Q: What does CCSD(T)//ωB97X-D3(BJ) give for the gas-phase dissociation Hmmp → mmp + H (parent molecule: 1-methoxy-2-methyl-2-propanol, mmp: 1-methoxy-2-methyl-2-propoxyl radical) (remark: not checked against measurements)?
A: The bond dissociation energy at 0 K is 4.57 eV.

Task: estimate the ωB97M-V//ωB97X-D3(BJ) result for the gas-phase dissociation GaH3(NMe3) → GaH3 + NMe3 (remark: not checked against measurements).
Answer: bond dissociation energy at 0 K 1.06 eV

Q: What does PBE0-D3(BJ)//ωB97X-D3(BJ) give for the gas-phase dissociation InH2(OEt) → InH(OEt) + H (remark: not checked against measurements)?
A: The bond dissociation energy at 0 K is 2.80 eV.

Q: What does CCSD(T)//ωB97X-D3(BJ) give for the removal of one oxygen atom from an isolated MoOClBr molecule to leave MoClBr (remark: not checked against measurements; some of this molecule's thresholds have a large triples correction)?
A: The bond dissociation energy at 0 K is 6.79 eV.

Task: estimate the r2SCAN-D4//ωB97X-D3(BJ) result for the removal of one hydrogen atom from an isolated InHBr$_2$ molecule to leave InBr$_2$ (remark: not checked against measurements).
Answer: bond dissociation energy at 0 K 2.65 eV

Task: estimate the PBE0-D3(BJ)//ωB97X-D3(BJ) result for the gas-phase dissociation Mo(NtBu)(NMe2) → Mo(NMe2) + NtBu (remark: not checked against measurements).
Answer: bond dissociation energy at 0 K 4.56 eV

Q: What does PBE0-D3(BJ)//ωB97X-D3(BJ) give for the removal of one fluorine atom from an isolated NbFCl$_3$ molecule to leave NbCl$_3$ (remark: not checked against measurements)?
A: The bond dissociation energy at 0 K is 5.48 eV.

Task: estimate the ωB97M-V//ωB97X-D3(BJ) result for the gas-phase dissociation TaF5(OMe2) → TaF4(OMe2) + F (remark: not checked against measurements).
Answer: bond dissociation energy at 0 K 6.28 eV

Task: estimate the ωB97M-V//ωB97X-D3(BJ) result for the gas-phase dissociation dmbd → CH3C(CH2)CCH2 + CH3 (parent molecule: 2,3-dimethyl-1,3-butadiene) (remark: not checked against measurements).
Answer: bond dissociation energy at 0 K 3.83 eV

Task: estimate the CCSD(T)//ωB97X-D3(BJ) result for the removal of one bromine atom from an isolated ZnBrI molecule to leave ZnI (remark: not checked against measurements).
Answer: bond dissociation energy at 0 K 3.86 eV

Task: estimate the ωB97M-V//ωB97X-D3(BJ) result for the gas-phase dissociation GaMe(NHtBu) → GaMe + NHtBu (remark: not checked against measurements).
Answer: bond dissociation energy at 0 K 1.79 eV

Q: What does ωB97M-V//ωB97X-D3(BJ) give for the gas-phase dissociation GaMe2(CH2Ph) → GaMe(CH2Ph) + CH3 (remark: not checked against measurements)?
A: The bond dissociation energy at 0 K is 3.20 eV.

Task: estimate the B2GP-PLYP-D3(BJ)//ωB97X-D3(BJ) result for the removal of one chlorine atom from an isolated WOCl$_2$ molecule to leave WOCl (remark: not checked against measurements; a ground state's spin is unsure).
Answer: bond dissociation energy at 0 K 4.71 eV

Task: estimate the r2SCAN-D4//ωB97X-D3(BJ) result for the gas-phase dissociation NsBu2 → CH3CH2CH(CH3)NC(CH3)CH2CH3 + H (parent molecule: di-sec-butylaminyl radical) (remark: not checked against measurements).
Answer: bond dissociation energy at 0 K 1.36 eV

Task: estimate the ωB97M-V//ωB97X-D3(BJ) result for the gas-phase dissociation Ru(C6H6)(cod) → Ru(cod) + C6H6 (cod: 1,5-cyclooctadiene) (remark: not checked against measurements).
Answer: bond dissociation energy at 0 K 2.50 eV

Q: What does ωB97M-V//ωB97X-D3(BJ) give for the gas-phase dissociation PH(OMe) → PH + OCH3 (remark: not checked against measurements)?
A: The bond dissociation energy at 0 K is 3.37 eV.

Task: estimate the PBE0-D3(BJ)//ωB97X-D3(BJ) result for the gas-phase dissociation GeH3Me → GeH2Me + H (remark: not checked against measurements).
Answer: bond dissociation energy at 0 K 3.47 eV

Q: What does PBE0-D3(BJ)//ωB97X-D3(BJ) give for the gas-phase dissociation Si(nPr) → Si + nPr (remark: not checked against measurements)?
A: The bond dissociation energy at 0 K is 2.80 eV.

Q: What does B2GP-PLYP-D3(BJ)//ωB97X-D3(BJ) give for the gas-phase dissociation Se(vinyl)Cl → Se(vinyl) + Cl (remark: not checked against measurements)?
A: The bond dissociation energy at 0 K is 2.48 eV.

Q: What does ωB97M-V//ωB97X-D3(BJ) give for the gas-phase dissociation InH2(PH3) → InH2 + PH3 (remark: not checked against measurements)?
A: The bond dissociation energy at 0 K is 0.29 eV.

Q: What does ωB97M-V//ωB97X-D3(BJ) give for the removal of one oxygen atom from an isolated OsO$_3$ molecule to leave OsO$_2$ (remark: not checked against measurements)?
A: The bond dissociation energy at 0 K is 5.98 eV.

Q: What does ωB97M-V//ωB97X-D3(BJ) give for the unimolecular gas-phase decomposition of BH(OH$_2$) to BH + H$_2$O (remark: not checked against measurements; a structure keeps a stray imaginary mode; the neutral has a lower form)?
A: The bond dissociation energy at 0 K is 0.34 eV.

Q: What does r2SCAN-D4//ωB97X-D3(BJ) give for the removal of one iodine atom from an isolated SiF$_3$I molecule to leave SiF$_3$ (remark: not checked against measurements)?
A: The bond dissociation energy at 0 K is 3.30 eV.

Q: What does B2GP-PLYP-D3(BJ)//ωB97X-D3(BJ) give for the gas-phase dissociation Si(vinyl)F2 → SiF2 + C2H3 (remark: not checked against measurements)?
A: The bond dissociation energy at 0 K is 2.15 eV.

Task: estimate the ωB97M-V//ωB97X-D3(BJ) result for the removal of one fluorine atom from an isolated WSF molecule to leave WS (remark: not checked against measurements; a ground state's spin is unsure).
Answer: bond dissociation energy at 0 K 5.95 eV

Q: What does PBE0-D3(BJ)//ωB97X-D3(BJ) give for the gas-phase dissociation Hf(CF3)(OMe)3 → Hf(CF3)(OMe)2 + OCH3 (remark: not checked against measurements)?
A: The bond dissociation energy at 0 K is 5.24 eV.

Q: What does r2SCAN-D4//ωB97X-D3(BJ) give for the gas-phase dissociation nBuNH2 → nBu + NH2 (parent molecule: butylamine) (remark: not checked against measurements)?
A: The bond dissociation energy at 0 K is 3.25 eV.

Q: What does ωB97M-V//ωB97X-D3(BJ) give for the reaction Pt(PF$_3$)(g) → Pt(g) + PF$_3$(g) (remark: not checked against measurements; unsure, as CCSD(T) disagrees; includes a large, rough spin-orbit shift; a ground state's spin is unsure)?
A: The bond dissociation energy at 0 K is 2.62 eV.

Q: What does PBE0-D3(BJ)//ωB97X-D3(BJ) give for the removal of one bromine atom from an isolated RuBr$_3$ molecule to leave RuBr$_2$ (remark: not checked against measurements)?
A: The bond dissociation energy at 0 K is 2.04 eV.

Task: estimate the PBE0-D3(BJ)//ωB97X-D3(BJ) result for the gas-phase dissociation AlF3(py) → AlF2(py) + F (py: pyridine) (remark: not checked against measurements).
Answer: bond dissociation energy at 0 K 6.87 eV

Task: estimate the r2SCAN-D4//ωB97X-D3(BJ) result for the unimolecular gas-phase decomposition of ScO(OH) to ScO + OH (remark: not checked against measurements).
Answer: bond dissociation energy at 0 K 4.72 eV

Task: estimate the B2GP-PLYP-D3(BJ)//ωB97X-D3(BJ) result for the gas-phase dissociation PdH(acac) → Pd(acac) + H (acac: acetylacetonato) (remark: not checked against measurements).
Answer: bond dissociation energy at 0 K 2.22 eV